Relaxed structures from a DFT study of these cases:
- the reaction ZrH3* + F* + H2(g) → ZrH4* + HF(g) at a top Zr atom (originally bonded to 6 F) on amorphous ZrF4
- the reaction ZrH4* → Zr vacancy + ZrH4(g) at a top Zr atom (originally bonded to 6 F) on amorphous ZrF4
- the reaction Zr* + 4 F* → Zr vacancy + ZrF4(g) at a top Zr atom (originally bonded to 6 F) on amorphous ZrF4
- the reaction Zr* + 4 F* + 4 H2(g) → Zr vacancy + ZrH4(g) + 4 HF(g) at a top Zr atom (originally bonded to 6 F) on amorphous ZrF4
- the reaction ZrH3* + F* + SiH4(g) → ZrH4* + SiH3F(g) at a top Zr atom (originally bonded to 6 F) on amorphous ZrF4
- the reaction Zr* + 4 F* + 4 SiH4(g) → Zr vacancy + ZrH4(g) + 4 SiH3F(g) at a top Zr atom (originally bonded to 6 F) on amorphous ZrF4
- a top Zr atom (originally bonded to 6 F) carrying 3 H (the surface has 3 F fewer) on amorphous ZrF4
- a top Zr atom (originally bonded to 6 F) carrying 4 H (the surface has 4 F fewer) on amorphous ZrF4

They can include metastable forms and reference structures, such as a clean host or a free molecule. Learned potentials proposed many of the starting structures, and made any amorphous part.

A slab (F80H4Zr21), relaxed in r2SCAN+rVV10 with the first 29 atoms held:
105
Lattice="11.8 0 0 0 11.8 0 0 0 32.5" pbc="T T F"
F 5.17 3.667 6
F 0.532 4.225 6.299
F 5.885 0.834 6.603
F 3.021 1.759 6.646
F 0.841 9.251 6.901
F 9.832 0.775 7.142
Zr 4.769 2.257 7.186
F 8.232 7.753 7.41
F 10.081 3.403 7.685
F 5.358 6.38 7.696
F 0.776 6.566 7.722
Zr 11.765 4.638 8.037
F 10.121 5.927 7.964
F 6.467 2.883 8.49
F 3.026 7.664 8.563
Zr 1.106 8.451 8.568
F 0.235 2.608 8.72
F 3.941 3.478 8.74
F 10.767 8.273 8.673
F 2.725 10.107 8.707
Zr 10.246 1.605 8.767
F 4.37 0.72 8.857
F 1.751 4.505 8.991
F 11.655 0.06 9.06
Zr 8.93 7.241 9.077
F 4.989 9.115 9.229
Zr 4.928 7.051 9.395
F 8.822 0.213 9.552
F 8.221 5.291 9.582
F 6.941 7.471 9.733
F 8.901 2.815 9.778
F 8.575 9.297 9.792
F 3.439 5.852 10.049
Zr 4.15 10.898 9.95
F 11.113 4.829 10.113
F 5.803 5.211 10.09
F 0.674 9.683 10.148
F 6.333 10.937 10.051
F 0.807 7.109 10.212
Zr 7.024 3.537 10.324
F 2.123 2.274 10.455
F 2.272 11.635 10.586
Zr 3.113 3.879 10.678
F 10.881 1.391 10.857
F 5.025 3.041 10.948
F 9.947 7.065 10.889
F 7.068 1.693 11.059
Zr 8.125 10.837 11.089
Zr 0.315 11.555 11.091
F 10.325 10.589 11.192
F 3.555 9.554 11.385
F 1.446 4.831 11.513
F 4.946 7.498 11.471
F 4.542 0.253 11.589
Zr 11.637 6.097 11.716
F 7.778 4.173 12.077
F 4.098 4.976 12.267
F 2.439 7.327 12.287
F 8.948 0.36 12.402
F 8.367 9.262 12.356
F 6.616 11.056 12.526
F 0.867 1.05 12.564
F 10.126 5.141 12.716
F 11.577 7.921 12.672
F 0.806 10.307 12.684
F 2.763 3.091 12.827
F 8.087 6.733 13.032
Zr 3.919 8.284 13.111
H 0.535 5.848 13.406
F 6.054 8.433 13.494
Zr 5.232 0.416 13.699
F 3.217 0.761 13.748
F 5.202 2.515 13.686
F 4.386 10.24 13.661
H 0.493 3.667 13.811
F 6.239 4.96 13.813
F 8.991 2.76 13.876
Zr 8.325 4.811 14.09
F 7.183 1.026 14.237
F 4.286 6.697 14.236
F 10.723 10.93 14.185
Zr 4.263 4.356 14.273
F 2.246 8.882 14.272
Zr 1.505 1.983 14.365
Zr 7.919 8.41 14.353
Zr 0.151 9.176 14.411
Zr 9.254 0.708 14.5
F 11.103 1.599 14.475
F 2.39 5.159 14.603
F 9.975 8.489 14.621
F 8.302 10.53 14.583
F 10.17 4.873 15.232
Zr 0.384 5.06 15.176
F 0.327 7.26 15.224
F 3.18 2.834 15.266
F 8.231 6.567 15.328
F 5.143 0.071 15.531
F 1.37 0.551 15.591
F 7.681 3.989 15.656
H 0.854 3.253 15.801
F 6.967 8.734 15.939
F 4.84 4.736 16.013
F 0.366 9.783 16.158
F 9.11 0.811 16.355
H 1.048 5.187 16.885

A slab (F80H4Zr21), relaxed in r2SCAN+rVV10 with the first 29 atoms held:
105
Lattice="11.8 0 0 0 11.8 0 0 0 32.5" pbc="T T F"
F 5.17 3.667 6
F 0.532 4.225 6.299
F 5.885 0.834 6.603
F 3.021 1.759 6.646
F 0.841 9.251 6.901
F 9.832 0.775 7.142
Zr 4.769 2.257 7.186
F 8.232 7.753 7.41
F 10.081 3.403 7.685
F 5.358 6.38 7.696
F 0.776 6.566 7.722
Zr 11.765 4.638 8.037
F 10.121 5.927 7.964
F 6.467 2.883 8.49
F 3.026 7.664 8.563
Zr 1.106 8.451 8.568
F 0.235 2.608 8.72
F 3.941 3.478 8.74
F 10.767 8.273 8.673
F 2.725 10.107 8.707
Zr 10.246 1.605 8.767
F 4.37 0.72 8.857
F 1.751 4.505 8.991
F 11.655 0.06 9.06
Zr 8.93 7.241 9.077
F 4.989 9.115 9.229
Zr 4.928 7.051 9.395
F 8.822 0.213 9.552
F 8.221 5.291 9.582
F 6.929 7.441 9.729
F 8.906 2.831 9.787
F 8.526 9.29 9.786
Zr 4.114 10.904 9.962
F 6.281 10.96 10.047
F 11.116 4.837 10.08
F 5.748 5.182 10.107
F 0.643 9.695 10.088
F 3.42 5.938 10.162
F 0.812 7.102 10.229
Zr 7.035 3.515 10.35
Zr 3.161 3.926 10.591
F 2.221 11.665 10.567
F 10.863 1.404 10.852
F 2.198 2.328 10.916
F 5.044 2.976 10.868
F 9.975 7.088 10.886
F 7.088 1.653 11.029
Zr 8.078 10.843 11.092
Zr 0.266 11.538 11.136
F 10.258 10.588 11.168
F 3.532 9.53 11.381
F 1.458 4.793 11.47
F 4.989 7.499 11.499
F 4.452 0.278 11.607
Zr 11.632 6.048 11.72
F 7.669 4.096 12.17
F 2.507 7.272 12.3
F 8.255 9.241 12.344
F 8.887 0.329 12.434
F 3.916 4.521 12.398
F 10.052 5.06 12.533
F 0.725 10.13 12.531
F 6.541 11.1 12.512
F 0.646 0.893 12.744
F 11.683 7.771 12.798
F 8.05 6.666 13.054
Zr 3.927 8.3 13.12
H 0.436 5.433 13.355
F 5.997 8.38 13.628
F 4.325 10.267 13.632
Zr 5.141 0.484 13.694
F 5.034 2.525 13.739
F 3.051 0.802 13.779
F 9.101 2.603 13.886
H 0.807 3.313 13.858
H 2.286 5.02 13.923
Zr 8.458 4.741 14.141
F 6.232 4.941 14.062
F 10.536 10.826 14.091
F 7.092 1.033 14.244
F 4.192 6.647 14.308
F 2.272 8.799 14.31
Zr 7.954 8.317 14.364
F 9.999 8.421 14.531
Zr 0.198 9.232 14.477
Zr 9.137 0.587 14.556
Zr 4.183 4.51 14.592
F 8.154 10.448 14.596
F 1.1 11.115 14.811
Zr 1.335 1.481 14.853
F 11.056 1.316 14.978
F 2.915 2.934 15.003
F 10.405 4.833 14.997
Zr 0.815 4.915 15.087
F 0.536 6.987 15.178
F 8.384 6.47 15.338
F 4.998 0.105 15.516
F 7.916 3.879 15.717
H 2.608 5.224 15.862
F 7.078 8.543 16.01
F 0.65 3.182 16.146
F 4.934 4.319 16.299
F 11.762 9.345 16.327
F 8.837 0.627 16.395
F 1.938 0.988 16.555

A slab (F80H4Zr21), relaxed in r2SCAN+rVV10 with the first 29 atoms held:
105
Lattice="11.8 0 0 0 11.8 0 0 0 32.5" pbc="T T F"
F 5.17 3.667 6
F 0.532 4.225 6.299
F 5.885 0.834 6.603
F 3.021 1.759 6.646
F 0.841 9.251 6.901
F 9.832 0.775 7.142
Zr 4.769 2.257 7.186
F 8.232 7.753 7.41
F 10.081 3.403 7.685
F 5.358 6.38 7.696
F 0.776 6.566 7.722
Zr 11.765 4.638 8.037
F 10.121 5.927 7.964
F 6.467 2.883 8.49
F 3.026 7.664 8.563
Zr 1.106 8.451 8.568
F 0.235 2.608 8.72
F 3.941 3.478 8.74
F 10.767 8.273 8.673
F 2.725 10.107 8.707
Zr 10.246 1.605 8.767
F 4.37 0.72 8.857
F 1.751 4.505 8.991
F 11.655 0.06 9.06
Zr 8.93 7.241 9.077
F 4.989 9.115 9.229
Zr 4.928 7.051 9.395
F 8.822 0.213 9.552
F 8.221 5.291 9.582
F 6.944 7.472 9.711
F 8.893 2.817 9.78
F 8.582 9.297 9.814
Zr 4.155 10.898 9.948
F 5.785 5.205 10.044
F 6.343 10.939 10.044
F 11.143 4.87 10.062
F 3.445 5.886 10.12
F 0.675 9.703 10.137
Zr 7.013 3.537 10.312
F 0.732 7.115 10.259
F 2.146 2.285 10.428
F 2.289 11.641 10.582
Zr 3.112 3.897 10.687
F 10.863 1.402 10.844
F 5.018 3.028 10.923
F 9.883 7.045 10.947
F 7.078 1.711 11.087
Zr 8.128 10.848 11.093
Zr 0.322 11.582 11.068
F 10.337 10.616 11.218
F 3.614 9.561 11.416
F 1.447 4.86 11.477
F 5.067 7.534 11.481
F 4.56 0.265 11.579
Zr 11.549 6.047 11.786
F 7.577 4.287 12.079
F 10.018 4.575 12.233
F 4.279 4.947 12.344
F 2.597 7.299 12.302
F 8.931 0.395 12.407
F 8.399 9.281 12.378
F 0.862 1.12 12.5
F 6.629 11.069 12.517
F 11.696 7.983 12.597
F 0.894 10.385 12.662
F 2.77 3.15 12.777
F 8.139 6.742 12.934
Zr 4.026 8.28 13.122
H 0.766 5.889 13.332
H 0.425 3.756 13.631
F 6.146 8.419 13.595
Zr 5.207 0.447 13.688
F 3.201 0.813 13.683
F 5.23 2.562 13.7
H 10.552 6.078 13.709
F 4.479 10.253 13.676
Zr 8.687 4.913 13.834
F 8.72 2.816 14.017
F 10.743 10.986 14.132
F 2.356 8.941 14.217
F 7.16 0.937 14.306
F 10.991 1.714 14.313
Zr 1.483 2.11 14.26
F 6.652 4.778 14.284
F 4.41 6.647 14.253
Zr 0.247 9.239 14.329
Zr 4.337 4.391 14.354
Zr 8.044 8.394 14.364
Zr 9.249 0.703 14.497
F 10.082 8.536 14.593
F 8.337 10.492 14.618
F 2.41 5.139 14.702
Zr 0.29 5.19 15.063
F 0.495 7.358 15.114
F 3.197 2.859 15.225
F 8.502 6.482 15.236
F 10.135 4.432 15.28
F 1.255 0.652 15.445
F 5.024 0.18 15.531
H 0.809 3.338 15.634
F 7.196 8.585 16.022
F 4.854 4.745 16.119
F 0.461 9.861 16.075
F 9.179 0.812 16.359
F 0.489 5.484 16.932

A slab (F80H4Zr21), relaxed in r2SCAN+rVV10 with the first 29 atoms held:
105
Lattice="11.8 0 0 0 11.8 0 0 0 32.5" pbc="T T F"
F 5.17 3.667 6
F 0.532 4.225 6.299
F 5.885 0.834 6.603
F 3.021 1.759 6.646
F 0.841 9.251 6.901
F 9.832 0.775 7.142
Zr 4.769 2.257 7.186
F 8.232 7.753 7.41
F 10.081 3.403 7.685
F 5.358 6.38 7.696
F 0.776 6.566 7.722
Zr 11.765 4.638 8.037
F 10.121 5.927 7.964
F 6.467 2.883 8.49
F 3.026 7.664 8.563
Zr 1.106 8.451 8.568
F 0.235 2.608 8.72
F 3.941 3.478 8.74
F 10.767 8.273 8.673
F 2.725 10.107 8.707
Zr 10.246 1.605 8.767
F 4.37 0.72 8.857
F 1.751 4.505 8.991
F 11.655 0.06 9.06
Zr 8.93 7.241 9.077
F 4.989 9.115 9.229
Zr 4.928 7.051 9.395
F 8.822 0.213 9.552
F 8.221 5.291 9.582
F 6.944 7.471 9.711
F 8.894 2.817 9.781
F 8.582 9.297 9.815
Zr 4.155 10.898 9.948
F 5.784 5.204 10.044
F 6.342 10.939 10.044
F 11.143 4.871 10.063
F 3.444 5.887 10.12
F 0.675 9.703 10.137
Zr 7.013 3.537 10.312
F 0.732 7.115 10.26
F 2.146 2.286 10.432
F 2.288 11.641 10.581
Zr 3.113 3.898 10.686
F 10.863 1.402 10.844
F 5.018 3.027 10.924
F 9.883 7.045 10.947
F 7.077 1.71 11.086
Zr 8.128 10.848 11.093
Zr 0.322 11.582 11.068
F 10.337 10.616 11.218
F 3.614 9.561 11.417
F 1.448 4.859 11.477
F 5.067 7.533 11.482
F 4.559 0.265 11.579
Zr 11.549 6.047 11.785
F 7.575 4.288 12.078
F 10.015 4.578 12.234
F 4.28 4.947 12.343
F 2.597 7.3 12.301
F 8.931 0.395 12.406
F 8.398 9.282 12.378
F 0.863 1.12 12.501
F 6.628 11.069 12.517
F 11.696 7.983 12.597
F 0.894 10.385 12.662
F 2.772 3.152 12.782
F 8.14 6.743 12.936
Zr 4.026 8.279 13.123
H 0.767 5.888 13.331
H 0.425 3.757 13.631
F 6.145 8.417 13.596
Zr 5.206 0.447 13.689
F 3.201 0.814 13.683
F 5.229 2.562 13.702
H 10.559 6.077 13.714
F 4.48 10.252 13.676
Zr 8.683 4.912 13.836
F 8.719 2.816 14.014
F 10.743 10.985 14.132
F 2.356 8.942 14.217
F 7.159 0.937 14.307
F 10.99 1.715 14.312
Zr 1.481 2.109 14.261
F 6.653 4.778 14.284
F 4.408 6.645 14.253
Zr 0.247 9.239 14.329
Zr 4.332 4.389 14.353
Zr 8.044 8.395 14.364
Zr 9.248 0.702 14.497
F 10.082 8.536 14.594
F 8.337 10.493 14.619
F 2.407 5.138 14.705
Zr 0.286 5.191 15.062
F 0.498 7.357 15.113
F 3.193 2.857 15.228
F 8.501 6.482 15.238
F 10.13 4.43 15.281
F 1.253 0.65 15.443
F 5.023 0.18 15.531
H 0.804 3.337 15.634
F 7.196 8.587 16.023
F 4.852 4.741 16.117
F 0.46 9.859 16.075
F 9.177 0.812 16.359
F 0.479 5.486 16.931

A slab (F80H4Zr21), relaxed in r2SCAN+rVV10 with the first 29 atoms held:
105
Lattice="11.8 0 0 0 11.8 0 0 0 32.5" pbc="T T F"
F 5.17 3.667 6
F 0.532 4.225 6.299
F 5.885 0.834 6.603
F 3.021 1.759 6.646
F 0.841 9.251 6.901
F 9.832 0.775 7.142
Zr 4.769 2.257 7.186
F 8.232 7.753 7.41
F 10.081 3.403 7.685
F 5.358 6.38 7.696
F 0.776 6.566 7.722
Zr 11.765 4.638 8.037
F 10.121 5.927 7.964
F 6.467 2.883 8.49
F 3.026 7.664 8.563
Zr 1.106 8.451 8.568
F 0.235 2.608 8.72
F 3.941 3.478 8.74
F 10.767 8.273 8.673
F 2.725 10.107 8.707
Zr 10.246 1.605 8.767
F 4.37 0.72 8.857
F 1.751 4.505 8.991
F 11.655 0.06 9.06
Zr 8.93 7.241 9.077
F 4.989 9.115 9.229
Zr 4.928 7.051 9.395
F 8.822 0.213 9.552
F 8.221 5.291 9.582
F 6.941 7.47 9.735
F 8.909 2.819 9.787
F 8.567 9.301 9.798
Zr 4.142 10.901 9.951
F 11.122 4.838 10.112
F 5.801 5.21 10.082
F 3.441 5.853 10.052
F 0.667 9.676 10.15
F 6.321 10.946 10.055
F 0.797 7.105 10.212
Zr 7.03 3.541 10.332
F 2.138 2.268 10.416
F 2.262 11.629 10.569
Zr 3.122 3.871 10.675
F 10.878 1.385 10.86
F 5.036 3.038 10.949
F 9.965 7.066 10.881
F 7.075 1.691 11.057
Zr 8.112 10.844 11.088
Zr 0.305 11.545 11.081
F 10.312 10.583 11.201
F 3.535 9.55 11.379
F 1.452 4.827 11.506
F 4.949 7.512 11.477
F 4.513 0.254 11.605
Zr 11.647 6.086 11.728
F 7.73 4.203 12.095
F 4.121 4.985 12.261
F 2.419 7.335 12.263
F 8.939 0.371 12.389
F 8.324 9.267 12.363
F 0.924 1.046 12.511
F 6.601 11.07 12.53
F 10.119 5.125 12.655
F 11.581 7.9 12.69
F 0.786 10.308 12.684
F 2.802 3.061 12.772
F 8.096 6.747 13.058
Zr 3.897 8.285 13.103
H 0.582 5.795 13.437
F 6.014 8.381 13.566
F 4.375 10.237 13.642
Zr 5.215 0.425 13.709
F 3.202 0.764 13.826
F 5.155 2.513 13.751
H 0.647 3.758 13.782
F 8.942 2.793 13.888
F 6.253 4.95 13.925
Zr 8.358 4.847 14.12
F 7.172 1.044 14.235
F 4.165 6.668 14.238
F 10.721 10.957 14.204
F 11.073 1.643 14.28
Zr 1.457 1.991 14.325
Zr 4.204 4.387 14.268
F 2.233 8.888 14.262
H 2.357 5.092 14.35
Zr 7.908 8.433 14.375
Zr 0.138 9.194 14.415
Zr 9.239 0.733 14.48
F 9.965 8.525 14.614
F 8.295 10.562 14.581
F 10.297 4.958 15.134
Zr 0.556 5.093 15.219
F 0.311 7.276 15.211
F 3.049 2.922 15.267
F 8.261 6.617 15.356
F 5.175 0.02 15.531
F 1.25 0.572 15.564
F 7.819 4.077 15.749
H 0.651 3.171 15.756
F 4.663 4.8 16.035
F 6.99 8.782 15.974
F 0.377 9.782 16.165
F 9.191 0.87 16.338
F 1.567 5.396 16.792
